First-principles data

Cu6BiSbSe8 (Amm2) was studied in hybrid DFT (HSE06) (remark: doubtful: it includes the strain energy of another functional's geometry), where its formation energy referenced to the Pmm2 phases of Cu₃SbSe₄ and Cu₃BiSe₄ equals -4.010 meV per atom.